Simulation summary

formula & symmetry & case & theory & remark & result \\
\hline
GaAlSb2 & P-4m2 & - & LAK & - & theoretical energy gap 0.8 eV \\
Mn$_6$AgZnC$_2$ & No. 123 & - & PBE & - & D(E) averaged from about 0.4 eV below to about 0.4 eV above E$_F$ 0.733 states/eV per atom; spin polarisation near the Fermi level -21.71 %; largest local magnetic moment (spin contribution) 2.634 Bohr magnetons \\
Bi$_2$ScAlO$_6$ & No. 160 & 2 + 2 superlattice & MACE-MPA-0+D3(BJ) (machine-learned potential) & - & average volume per atom 13 Å3/atom \\
MoTe$_2$ & - & freestanding sheet, two layers, parallel, Te over Mo & HSE06@PBE & doubtful: the step to a band edge, which was taken from another method's bands, may not hold here & valence band maximum below the vacuum level 5.0 eV \\